First-principles data

## amorphous Si3N4 surface with 4.3 NH2 nm⁻² and 4.3 NH nm⁻², reaction Mo(CO)6 → Mo(CO)5* + CO at a full inhibitor layer of butylamine (bound by BuNH2 → C4H11N*; 1.7 per nm²), 1.16 nm² surface unit cell, gas-phase pressure of 10 Pa
transition-state theory on ωB97M-V//r2SCAN+rVV10 results
remark: not checked against measurements; its edge-sharing tetrahedra may be unusually reactive; one patch of a glass that a learned potential made; the reference layer relaxed to a lower form; the slab has a lower form; with estimated vibrations
Arrhenius Ea of the reaction from the adsorbed state at 250 °C: 1.09 eV
log10 of the rate constant from the adsorbed state in s⁻¹ at 250 °C: 2.0
lg(k_rev/s⁻¹), T = 250 °C: 4.1
Ea for desorption of the gaseous product (Arrhenius, 250 °C): 0.16 eV
log10 of the rate coefficient for desorption of the gaseous product in s⁻¹ at 250 °C: 12.8
log10 of the probability of reaction per gas-surface collision at 250 °C: -9.2

## amorphous SiO2 with 4.1 OH per nm², reaction O-H* + HfCl4 → O-HfCl3* + HCl at a full inhibitor layer of trimethoxy(phenyl)silane (bound by SiPh(OMe)3 + H* → SiC8H11O2* + CH4O; 2.1 per nm²), less one molecule per cell,, 1.45 nm² cell, gas at 10 Pa
transition-state theory on ωB97M-V//r2SCAN+rVV10 results
remark: not checked against measurements; one patch of a glass that a learned potential made; the reference layer relaxed to a lower form; the slab has a lower form; with estimated vibrations
Arrhenius Ea of the reaction from the adsorbed state at 250 °C: 0.60 eV
log10 of the rate constant from the adsorbed state in s⁻¹ at 250 °C: 7.4
lg(k_rev/s⁻¹), T = 250 °C: 10.0
Ea for desorption of the gaseous product (Arrhenius, 250 °C): 0.34 eV
log10 of the rate coefficient for desorption of the gaseous product in s⁻¹ at 250 °C: 12.3
log10 of the probability of reaction per gas-surface collision at 250 °C: 0.0

## clean W(110), reaction WCl5 → WCl4* + Cl* at a full inhibitor layer of butanethiol (bound by BuSH → C4H9* + S* + ½ H2; 2.7 per nm²), 1.48 nm² surface unit cell, gas-phase pressure of 10 Pa
transition-state theory on r2SCAN+rVV10 results
remark: not checked against measurements; from a constrained structure, not a true saddle; the adsorbed precursor is ionized, so this holds only at about one per cell; the inhibitors move aside, over an unknown barrier; the rate leaves out the wait in a deeper state, so may be far too fast; the top may be a constrained point on the way into the layer; with estimated vibrations
Arrhenius Ea of the reaction from the adsorbed state at 400 °C: 0.27 eV
log10 of the prefactor of the reaction from the adsorbed state in s⁻¹ at 400 °C: 12.2
log10 of the rate constant from the adsorbed state in s⁻¹ at 400 °C: 10.2
log10 of the gross forward rate per site in s⁻¹ at 400 °C, not corrected for the reverse reaction: 4.0

## bare Mo(110), reaction MoO2Cl2 → MoO2Cl* + Cl* at a full inhibitor layer of HCOOH (bound by HCOOH → CHO2* + ½ H2; 7.2 per nm²), less one molecule per cell,, 1.54 nm² cell, gas at 10 Pa
transition-state theory on optB88-vdW//r2SCAN+rVV10 results
remark: not checked against measurements; with estimated vibrations
Arrhenius Ea of the reaction from the adsorbed state at 400 °C: 0.83 eV
log10 of the rate constant from the adsorbed state in s⁻¹ at 400 °C: 7.0
lg(k_rev/s⁻¹), T = 400 °C: 13.0
log10 of the gross forward rate per site in s⁻¹ at 400 °C, not corrected for the reverse reaction: 4.2